We ran DFT (r2SCAN) on hcp Ru asymmetric 70° GB (10 -6 -4 1)/(8 -6 -2 -9) with interstitial N (site ranked 92 of 130 by stability with a machine-learned interatomic potential (1 = most stable), 0.99 solute atoms/nm²) (remark: not checked against measurements) and found that its segregation energy from its most stable site in bulk Ru (negative if bound) is -0.49 eV.